Compound  Case  Method  Remark  Isotropic ¹⁷O hyperfine coupling [MHz]  Principal ¹⁷O hyperfine value (smallest in size) [MHz]  Principal ¹⁷O hyperfine value (middle in size) [MHz]  Principal ¹⁷O hyperfine value (largest in size) [MHz]
low-density amorphous InGaZnO4 (4.75 g/cm³)  O atom (neighbours Zn at 1.98 Å (which has 4 O), In at 2.05 Å (5 O), In at 2.05 Å (2 O); 3.23 Å from the defect) at an O vacancy holding one H (charge 0; as H on metal; the missing O was bonded to 2 In and 1 Ga; nearest metals Ga at 1.8 Å, In at 2.0 Å, In at 3.0 Å, Zn at 3.1 Å and In at 3.8 Å)  LAK on r2SCAN geometries  not checked against measurements; a learned potential made the glass; this form is never the stable one in HSE06  -55.5  -36.1  -36.9  -93.6